Calculated properties

crystal; symmetry; method; result; experiment
Y4MnGa12; Im-3m; r²SCAN; "ρ_calc 6.57 g/cc; signed distance to the hull of all other phases (positive above) 18 meV per atom; atomisation energy per atom 3.74 eV per atom; electronic density of states at the Fermi level N(EF) 0.26 per eV per atom"; -
Ga4BiSb3; P-43m; r2SCAN+rVV10; "ρ_calc 6.07 g/cc; signed distance to the hull of all other phases (positive above) 5 meV per atom; atomisation energy per atom 3.03 eV per atom; electronic density of states at the Fermi level N(EF) 0.00 per eV per atom"; -
ZrTiW₄; F4̄3m; r²SCAN; "ρ_calc 13.55 g/cc; signed distance to the hull of all other phases (positive above) 65 meV per atom; atomisation energy per atom 7.08 eV per atom; electronic density of states at the Fermi level N(EF) 0.38 per eV per atom"; -
LiSrTl4; Cmcm; r²SCAN; "ρ_calc 9.20 g/cc; signed distance to the hull of all other phases (positive above) 15 meV per atom; atomisation energy per atom 2.24 eV per atom; electronic density of states at the Fermi level N(EF) 0.39 per eV per atom"; -
FeSn₃; Cmce; r²SCAN; "ρ_calc 7.49 g/cc; signed distance to the hull of all other phases (positive above) 160 meV per atom; atomisation energy per atom 3.45 eV per atom; electronic density of states at the Fermi level N(EF) 0.41 per eV per atom"; -
ScHfNb₂C₄; R3̄m; r²SCAN; "ρ_calc 8.04 g/cc; signed distance to the hull of all other phases (positive above) -3 meV per atom; electronic density of states at the Fermi level N(EF) 0.22 per eV per atom"; -
Ir3Se8; R-3; r²SCAN; "ρ_calc 9.21 g/cc; signed distance to the hull of all other phases (positive above) -14 meV per atom; atomisation energy per atom 4.14 eV per atom; electronic density of states at the Fermi level N(EF) 0.38 per eV per atom"; -
Zr₂PtAl₃; P6₃/mmc; r²SCAN; "ρ_calc 7.39 g/cc; signed distance to the hull of all other phases (positive above) -20 meV per atom; atomisation energy per atom 5.53 eV per atom; electronic density of states at the Fermi level N(EF) 0.56 per eV per atom"; -
Ag₂SO₄; Fd3̄m; r²SCAN; "ρ_calc 5.93 g/cc; signed distance to the hull of all other phases (positive above) 43 meV per atom; atomisation energy per atom 3.81 eV per atom"; Ag2SO4 (α): density 5.45 g/cm³ (302.4 K)
NaDyS2; R-3m; rev-vdW-DF2; "ρ_calc 4.64 g/cc; signed distance to the hull of all other phases (positive above) -118 meV per atom"; -
BiTa₃O₉; P2₁/m; r2SCAN+rVV10; "ρ_calc 8.98 g/cc; signed distance to the hull of all other phases (positive above) 11 meV per atom; atomisation energy per atom 6.92 eV per atom"; -
Hf8C3N4; C2/m; r²SCAN; "ρ_calc 13.20 g/cc; signed distance to the hull of all other phases (positive above) 25 meV per atom; atomisation energy per atom 7.70 eV per atom; electronic density of states at the Fermi level N(EF) 0.18 per eV per atom"; -